We ran HSE06 on r²SCAN geometries on an O atom (bonded to 4 Zn; 3.10 Å from the defect) at an O vacancy (charge 0; the missing O was bonded to 2 In and 2 Zn; nearest metals In at 1.4 Å, Zn at 2.1 Å, In at 2.7 Å, Zn at 3.2 Å and Zn at 3.3 Å) in a-In-Zn-O (cation ratio In:Zn = 1:3) (remark: such values missed their lab check; a learned potential made the glass; includes a lasting rearrangement of the glass) and found that its ¹⁷O quadrupolar coupling constant C_Q is 3.43 MHz.
When an O atom (bonded to 3 In and 1 Zn; 3.16 Å from the defect) at an O vacancy (charge 0; the missing O was bonded to 1 In and 3 Zn; nearest metals In at 1.5 Å, Zn at 1.5 Å, Zn at 2.4 Å, Zn at 2.9 Å and In at 3.5 Å) in amorphous phase of In-Ga-Zn-O with 5:1:6 cation stoichiometry is calculated with HSE06 on r²SCAN geometries (remark: such values missed their lab check; a learned potential made the glass; it may ionize in a larger cell), the ¹⁷O quadrupolar coupling constant C_Q is 2.64 MHz.
We ran LAK on r²SCAN geometries on an O atom (bonded to 3 In and 1 Zn at 2.06 to 2.48 Å) in amorphous phase of In-Ga-Zn-O with 4:1:1 cation stoichiometry (non-defective cell, melt-quench realization 4) (remark: such values missed their lab check; a learned potential made the glass) and found that its ¹⁷O quadrupolar coupling constant C_Q is 3.86 MHz.
When an O atom (bonded to 3 In and 1 Ga; 2.97 Å from the defect) at an O vacancy (charge 0; the missing O was bonded to 1 In and 2 Ga; nearest metals Ga at 1.4 Å, Ga at 1.6 Å, In at 2.6 Å, In at 3.8 Å and In at 3.9 Å) in a-In-Ga-O (cation ratio In:Ga = 1:1) is calculated with HSE06 on r²SCAN geometries (remark: such values missed their lab check; a learned potential made the glass), the ¹⁷O quadrupolar coupling constant C_Q is 2.49 MHz.
When an O atom (bonded to 2 In and 2 Zn at 1.95 to 2.18 Å) in amorphous In-Zn oxide (In:Zn = 1:1) (defect-free, quenched sample 4) is calculated with HSE06 on r²SCAN geometries (remark: such values missed their lab check; a learned potential made the glass; the sign means little, as η is near 1), the ¹⁷O quadrupolar coupling constant C_Q is -1.57 MHz.
When an O atom (bonded to 1 In, 1 Ga and 2 Zn; 2.95 Å from the defect) at interstitial H (charge -1; as a hydroxyl; nearest metals Zn at 2.5 Å, Ga at 2.6 Å, In at 2.7 Å, Zn at 2.8 Å and Ga at 3.0 Å) in low-density non-crystalline InGaZnO4 (mass density 5.53 g/cm³) is calculated with HSE06 on r²SCAN geometries (remark: such values missed their lab check; a learned potential made the glass; the structure isn't a minimum in HSE06; metals trap two of the electrons, and in HSE06 such forms are almost never as stable as charge +1; includes a lasting rearrangement of the glass), the ¹⁷O quadrupolar coupling constant C_Q is 2.26 MHz.
When an O atom (bonded to 1 In and 2 Ga; 3.48 Å from the defect) at an O vacancy (charge 0; the missing O was bonded to 1 In and 3 Ga; nearest metals In at 1.8 Å, Ga at 1.9 Å, Ga at 2.3 Å, Ga at 2.3 Å and Ga at 3.2 Å) in amorphous In-Ga oxide (In:Ga = 1:2) is calculated with r2SCAN (remark: such values missed their lab check; a learned potential made the glass), the ¹⁷O quadrupolar coupling constant C_Q is 4.52 MHz and the η (EFG) is 0.33.
When an O atom (bonded to 2 In and 1 Ga; 3.52 Å from the defect) at an O vacancy (charge +2; the missing O was bonded to 1 In, 1 Ga and 2 Zn; nearest metals Ga at 1.9 Å, In at 2.4 Å, Zn at 2.4 Å, Zn at 2.9 Å and Zn at 3.0 Å) in amorphous phase of In-Ga-Zn-O with 3:1:2 cation stoichiometry is calculated with r2SCAN (remark: such values missed their lab check; a learned potential made the glass; includes a lasting rearrangement of the glass), the ¹⁷O quadrupolar coupling constant C_Q is 5.22 MHz and the η (EFG) is 0.29.
We ran r2SCAN on an O atom (bonded to 2 In and 2 Zn; 2.83 Å from the defect) at interstitial H (charge +1; as a hydroxyl; nearest metals Zn at 2.5 Å, In at 2.5 Å, In at 2.6 Å, Ga at 2.7 Å and In at 3.1 Å) in amorphous phase of In-Ga-Zn-O with 2:1:1 cation stoichiometry (remark: such values missed their lab check; a learned potential made the glass) and found that its ¹⁷O quadrupolar coupling constant C_Q is -2.48 MHz and its η (EFG) is 0.68.
We ran HSE06 on r²SCAN geometries on an O atom (bonded to 2 In and 2 Zn; 3.29 Å from the defect) at interstitial H (charge +1; as a hydroxyl; nearest metals Zn at 2.4 Å, In at 2.4 Å, In at 2.7 Å, In at 2.8 Å and In at 3.0 Å) in amorphous phase of In-Ga-Zn-O with 4:2:3 cation stoichiometry (remark: such values missed their lab check; a learned potential made the glass) and found that its ¹⁷O quadrupolar coupling constant C_Q is -1.96 MHz.
We ran r2SCAN on an O atom (bonded to 3 Ga; 2.90 Å from the defect) at interstitial H (charge -1; as H on metal; nearest metals Ga at 1.6 Å, Ga at 1.9 Å, Ga at 2.6 Å, Zn at 2.7 Å and Zn at 3.2 Å) in a-Ga-Zn-O (cation ratio Ga:Zn = 2:1) (remark: such values missed their lab check; a learned potential made the glass; usually not the lowest form at this charge) and found that its ¹⁷O quadrupolar coupling constant C_Q is 3.66 MHz and its η (EFG) is 0.75.
We ran r²SCAN with semicore states on an O atom (bonded to 1 In and 2 Ga at 1.83 to 2.06 Å) in amorphous phase of In-Ga-Zn-O with 1:2:1 cation stoichiometry (non-defective cell, melt-quench realization 1) (remark: such values missed their lab check; a learned potential made the glass) and found that its ¹⁷O quadrupolar coupling constant C_Q is 5.76 MHz.
We ran HSE06 on r²SCAN geometries on an O atom (bonded to 1 Ga and 2 Zn at 1.82 to 1.94 Å) in a-Ga-Zn-O (cation ratio Ga:Zn = 1:2) (non-defective cell, melt-quench realization 1) (remark: such values missed their lab check; a learned potential made the glass; the sign means little, as η is near 1) and found that its ¹⁷O quadrupolar coupling constant C_Q is -5.14 MHz.
We ran r²SCAN with semicore states on an O atom (bonded to 1 In and 3 Zn at 1.94 to 2.28 Å) in amorphous In-Ga-Zn oxide (In:Ga:Zn = 1:1:2) (defect-free, quenched sample 6) (remark: such values missed their lab check; a learned potential made the glass) and found that its ¹⁷O quadrupolar coupling constant C_Q is -2.80 MHz.
We ran HSE06 on r²SCAN geometries on an O atom (neighbours Ga at 1.87 Å (which has 4 O), Zn at 1.98 Å (3 O), Zn at 2.01 Å (5 O), Zn at 2.15 Å (4 O); 2.55 Å from the defect) at an O vacancy holding one H (charge +1; as H on metal; the missing O was bonded to 1 In and 3 Zn; nearest metals Zn at 1.9 Å, Zn at 1.9 Å, Zn at 1.9 Å, In at 2.4 Å and Zn at 3.4 Å) in amorphous phase of In-Ga-Zn-O with 1:1:4 cation stoichiometry (remark: such values missed their lab check; a learned potential made the glass; the sign means little, as η is near 1) and found that its ¹⁷O quadrupolar coupling constant C_Q is -3.67 MHz and its η (EFG) is 0.93.
When an O atom (bonded to 1 In, 2 Ga and 1 Zn; 1.85 Å from the defect) at interstitial H (charge -1; as a hydroxyl; nearest metals Zn at 2.3 Å, Ga at 2.5 Å, In at 2.7 Å, In at 2.7 Å and In at 2.7 Å) in amorphous phase of In-Ga-Zn-O with 3:2:1 cation stoichiometry is calculated with LAK on r²SCAN geometries (remark: such values missed their lab check; a learned potential made the glass; it may ionize in a larger cell; metals trap two of the electrons, and in HSE06 such forms are almost never as stable as charge +1; includes a lasting rearrangement of the glass; the sign means little, as η is near 1), the ¹⁷O quadrupolar coupling constant C_Q is -2.50 MHz.
We ran LAK on r²SCAN geometries on an O atom (bonded to 2 In, 1 Ga and 1 Zn; 3.57 Å from the defect) at interstitial H (charge +1; as a hydroxyl; nearest metals Ga at 2.4 Å, In at 2.6 Å, In at 2.7 Å, In at 2.8 Å and In at 3.1 Å) in amorphous phase of In-Ga-Zn-O with 2:1:3 cation stoichiometry (remark: such values missed their lab check; a learned potential made the glass) and found that its ¹⁷O quadrupolar coupling constant C_Q is -3.22 MHz.
When an O atom (bonded to 2 In, 1 Ga and 1 Zn; 3.56 Å from the defect) at an O vacancy (charge 0; the missing O was bonded to 1 In and 2 Ga; nearest metals Ga at 1.3 Å, Ga at 1.6 Å, In at 2.2 Å, In at 3.4 Å and Ga at 3.4 Å) in amorphous phase of In-Ga-Zn-O with 1:4:1 cation stoichiometry is calculated with HSE06 on r²SCAN geometries (remark: such values missed their lab check; a learned potential made the glass), the ¹⁷O quadrupolar coupling constant C_Q is -3.31 MHz.
When an O atom (bonded to 3 In and 1 Ga; 2.94 Å from the defect) at interstitial H (charge +1; as a hydroxyl; nearest metals In at 2.6 Å, In at 2.7 Å, In at 2.8 Å, In at 2.9 Å and In at 3.0 Å) in a-In-Ga-O (cation ratio In:Ga = 3:1) is calculated with r2SCAN (remark: such values missed their lab check; a learned potential made the glass; includes a lasting rearrangement of the glass), the ¹⁷O quadrupolar coupling constant C_Q is 2.46 MHz and the η (EFG) is 0.40.
We ran r2SCAN on an O atom (bonded to 1 In and 2 Ga; 3.70 Å from the defect) at an O vacancy holding one H (charge +1; as H on metal; the missing O was bonded to 1 In and 3 Ga; nearest metals Ga at 2.0 Å, In at 2.3 Å, Ga at 2.4 Å, Ga at 2.9 Å and In at 3.6 Å) in a-In-Ga-O (cation ratio In:Ga = 1:5) (remark: such values missed their lab check; a learned potential made the glass) and found that its ¹⁷O quadrupolar coupling constant C_Q is 5.79 MHz and its η (EFG) is 0.16.
When an O atom (bonded to 4 Zn; 2.98 Å from the defect) at interstitial H (charge +1; as a hydroxyl; nearest metals Zn at 2.5 Å, Zn at 2.5 Å, Zn at 2.6 Å, Zn at 2.7 Å and Zn at 2.8 Å) in a-In-Zn-O (cation ratio In:Zn = 1:5) is calculated with HSE06 on r²SCAN geometries (remark: such values missed their lab check; a learned potential made the glass; includes a lasting rearrangement of the glass; the sign means little, as η is near 1), the ¹⁷O quadrupolar coupling constant C_Q is 1.85 MHz.
We ran LAK on r²SCAN geometries on an O atom (bonded to 2 Ga and 1 Zn; 3.84 Å from the defect) at interstitial H (charge +1; as a hydroxyl; nearest metals Ga at 2.5 Å, Ga at 2.5 Å, Zn at 2.5 Å, Zn at 2.5 Å and Ga at 2.6 Å) in a-Ga-Zn-O (cation ratio Ga:Zn = 5:1) (remark: such values missed their lab check; a learned potential made the glass; includes a lasting rearrangement of the glass) and found that its ¹⁷O quadrupolar coupling constant C_Q is 4.45 MHz.
We ran r²SCAN with semicore states on an O atom (bonded to 3 In and 1 Zn at 1.99 to 2.24 Å) in amorphous phase of In-Ga-Zn-O with 3:1:1 cation stoichiometry (non-defective cell, melt-quench realization 1) (remark: such values missed their lab check; a learned potential made the glass) and found that its ¹⁷O quadrupolar coupling constant C_Q is 2.65 MHz.